Simulation summary

Task: estimate the r2SCAN+rVV10//rev-vdW-DF2 result for the reaction Mo(CH2CHCH2)Cp(CO)2* → Mo(CH2CHCH2)Cp(CO)* + CO* on Mo(110) precovered with 4.6 H per nm² (1.75 nm² of surface per periodic cell) (remark: the same calculation in rev-vdW-DF2 missed its lab check on clean surfaces' barriers).
Answer: saddle-point energy with respect to the gaseous reactant -5.42 eV and coverage-induced shift of the transition-state energy from its clean-surface value, both relative to the gas phase -0.09 eV

Task: estimate the r2SCAN+rVV10//rev-vdW-DF2 result for the reaction Rh(C2H4)2(Cp)* → Rh(C2H4)(Cp)* + C2H4* on Rh(111) precovered with 3.8 NH per nm² (1.57 nm² of surface per periodic cell) (remark: the same calculation in rev-vdW-DF2 missed its lab check on clean surfaces' barriers; any barrier to entering the layer is left out; only an estimate, as no saddle converged; the slab's lower magnetic state isn't used).
Answer: saddle-point energy with respect to the gaseous reactant 0.01 eV